{"compound": "CuNiP6", "space_group": "Pn-3", "system": "(110) surface plane", "method": "r2SCAN", "remark": "on the first side of (110), with the saddle 0.42 eV below the gas", "barrier to splitting gaseous H2S in r2SCAN [eV]": 0.00}
{"compound": "Ge3NiPt", "space_group": "P-3m1", "system": "(0001) surface plane", "method": "r2SCAN", "remark": "on (0001), next to Ge", "barrier to splitting gaseous H2S in r2SCAN [eV]": 0.11, "barrier to splitting adsorbed H2S in r2SCAN [eV]": 0.30, "transition-state energy for splitting H2S in r2SCAN [eV]": 0.11, "energy of H2S's fragments side by side in r2SCAN [eV]": -0.92}
{"compound": "Pt3Ru4", "space_group": "I4/mmm", "system": "(001) surface plane", "method": "r2SCAN", "remark": "on (001), with the saddle 0.44 eV below the gas", "barrier to splitting gaseous H2S in r2SCAN [eV]": 0.00}
{"compound": "hexagonal nickel nitride", "system": "(11-21) surface plane", "method": "r2SCAN", "remark": "on (11−21), with the saddle 1.05 eV below the gas", "barrier to splitting gaseous H2S in r2SCAN [eV]": 0.00}
{"compound": "HgMg5Pd2Pt4", "space_group": "P4/mmm", "system": "(001) surface plane", "method": "r2SCAN", "remark": "on (001), S nearest to Hg, H to Pd", "barrier to splitting gaseous H2S in r2SCAN [eV]": 0.18, "barrier to splitting adsorbed H2S in r2SCAN [eV]": 0.47, "transition-state energy for splitting H2S in r2SCAN [eV]": 0.18}